Calculated properties

layered LiNbO2, conduction electrons by r2SCAN+SOC -> thermopower at 900 K for a doping level of 1e+18 cm⁻³ -847 uV/K, thermopower at 900 K for a doping level of 1e+19 cm⁻³ -649 uV/K, thermopower at 900 K for a doping level of 1e+20 cm⁻³ -451 uV/K, thermopower at 900 K for a doping level of 1e+21 cm⁻³ -258 uV/K